First-principles data

Q: What does r²SCAN+rVV10 give for S substituting for Br in Pb2As3O6Br [P21/m] (1 in 4)?
A: The substitution energy is 2.72 eV.

Q: What does PBEsol give for the (010) surface of MnOF2 [P21/c] (9.8 Å film)?
A: The electron affinity is 5.77 eV.

Task: estimate the LDA result for cubic RuPtZnAl [F-43m, No. 216] (remark: doubtful: it includes the strain energy of another functional's geometry).
Answer: formation energy -0.62 eV per atom

Task: estimate the optPBE-vdW result for tetragonal CaPd4Sn2(101) [I4/mcm, No. 140] (5.8 Å film) (remark: doubtful: it includes the strain energy of another functional's geometry).
Answer: surface energy 0.99 J/m²

Task: estimate the r2SCAN result for monoclinic ZrTi2Nb6 [C2/m, No. 12].
Answer: lattice constant a 9.969 Å, lattice constant b 4.659 Å, lattice constant c 7.307 Å, density 7.495 g/cm³, mean distance to the nearest neighbour 2.793 Å and β of the conventional cell 103.6 °

Q: What does PBEsol give for a neutral iridium-site vacancy (VIr) in tetragonal IrRh2Al3 [P4/mmm, No. 123] (24-atom cell, from the pure elements)?
A: The formation energy is 1.94 eV.

Task: estimate the PBEsol result for a neutral iridium-site vacancy (v_Ir) in cubic V6IrGe [Pm-3, No. 200] (32-atom cell, from the pure elements).
Answer: formation energy 5.08 eV

Q: What does r2SCAN give for a neutral nickel-on-copper antisite defect (NiCu) in tetragonal PtNiCu2 [I4/mmm, No. 139] (32-atom cell, from the pure elements) (remark: doubtful: the cells may be in different spin or electronic states, so their differences needn't come from the stated change)?
A: The formation energy is -0.17 eV.